First-principles data

formula & space group & theory & remark & second-order elastic constant C11 [GPa] & second-order elastic constant C12 [GPa] & second-order elastic constant C13 [GPa] & second-order elastic constant C33 [GPa] & second-order elastic constant C44 [GPa] \\
\hline
MgAg4Al2 & R-3m & EAM (force field) & doubtful: it relaxed to a cell whose proportions differ from the given one's by over 8% & 135.7 & 73.89 & 57.05 & 145.5 & 14.18 \\
Zn4Ag & I4/m, tetragonal & SevenNet-0 (machine-learned potential) & - & 85.67 & 72.58 & 71.25 & 88.64 & -2.64 \\